First-principles data

[DFT (PBEsol)] orthorhombic perovskite potassium manganese fluoride (space group Pnma, No. 62), Ni incorporated on the Mn sublattice, 1-in-8 replacement (remark: not the ground state; doubtful: the moment doesn't fit the electron count, so bands are partly filled on this k-mesh): total magnetization of the cell = 36.63 μ_B, highest spin moment of any atom = 4.317 μ_B
[r²SCAN+D4] monoclinic Zn₄S₃Te (space group Cm, No. 8), As incorporated on the S sublattice (site 5 of 6), 1-in-12 replacement (remark: doubtful): total magnetization of the cell = 0.357 μ_B, highest spin moment of any atom = 0.106 μ_B
[r²SCAN+D3(BJ)] trigonal Ga₈TeSe₄S₃ (space group P3m1, No. 156), Sn incorporated on the Ga sublattice (site 1 of 8), 1-in-24 replacement (remark: doubtful): total magnetization of the cell = 0.250 μ_B, highest spin moment of any atom = 0.052 μ_B
[DFT (PBEsol)] hexagonal La₃AgSnSe₇ (space group P6₃, No. 173), I incorporated on the Se sublattice (site 2 of 3), 1-in-14 replacement (remark: doubtful: the moment doesn't fit the electron count, so bands are partly filled on this k-mesh): total magnetization of the cell = 0.663 μ_B, highest spin moment of any atom = 0.100 μ_B